r2SCAN meta-GGA run on half-Heusler SnAuHo, under biaxial strain of +3% in the (001) plane finished: theoretical E_gap = 0.00 eV
DFT (PBEsol) run on orthorhombic strontium fluoride (Pnma) finished: theoretical E_gap = 6.76 eV
HSE06@PBE run on orthorhombic Ga2MgGeN4 (Pmm2), under biaxial strain of +2% in the (001) plane finished: theoretical E_gap = 2.30 eV
DFT (PBE) run on cubic BiPb2InO6 (Fm-3m) finished: theoretical E_gap = 0.00 eV
r2SCAN+rVV10 run on monoclinic Sn3HfO8 (C2/m) finished: theoretical E_gap = 2.63 eV
DFT (PBE) run on monoclinic Sn3GeO8 (P2), uniaxial strain ε = -1% along [010] finished: theoretical E_gap = 0.57 eV
HSE06 hybrid DFT run on trigonal BiCd2PTe6 (P31m) finished: theoretical E_gap = 0.00 eV
r2SCAN meta-GGA run on monoclinic Pt2NbS6 (C2/m) finished: theoretical E_gap = 0.00 eV
HSE06@PBE run on α-cristobalite silicon dioxide (P4_12_12) finished: theoretical E_gap = 7.33 eV [observed: SiO2 (phase not stated): band gap 9.0 eV (300 K)]
LDA (VWN) run on platinum diselenide, 2D form, using the PtS2 cell parameters finished: theoretical E_gap = 0.96 eV
DFT (PBEsol) run on rhombohedral manganese monoxide (R-3m), under biaxial strain of -1% in the (0001) plane finished: theoretical E_gap = 0.93 eV [observed: unstrained MnO (manganosite, Fm-3m): band gap 3.6 eV]
optB88-vdW run on tetragonal NbRb3O8 (I-42m), under biaxial strain of -1% in the (100) plane finished: theoretical E_gap = 2.87 eV
DFT (PBE) run on Cd2SeTe (P3m1) finished: theoretical E_gap = 0.28 eV
GW (G0W0 from PBE) run on tetragonal tin(IV) sulfide (I-42d) finished: theoretical E_gap = 2.64 eV [observed: SnS2 (P-3m1): band gap 2.1 eV (n-type)]
SCAN run on MnPd (C2/m), at 12 GPa finished: theoretical E_gap = 0.00 eV [observed: MnPd (P4/mmm) at ambient pressure: band gap 0 eV (metallic, no gap)]
optB88-vdW run on monoclinic ZrHfN2 (C2/m), uniaxial strain ε = +1% along [100] finished: theoretical E_gap = 0.00 eV